Calculated properties

HSE06 gives an O vacancy with added H near the interface of Al2O3 on GaN(0001) (0.8 Å into the amorphous Al2O3 from interface 1, the Ga face, (0001), of GaN against Al2O3) (remark: one site in one model; a lower structure may be missing; the passivant doesn't stay bonded at the defect; includes a wider rearrangement of the stack; its depth differs with its charge; not checked against measurements) a binding energy (positive if bound) relative to interstitial H 5.1 Å into the amorphous Al2O3 (Fermi level at the VBM of GaN) of -0.79 eV.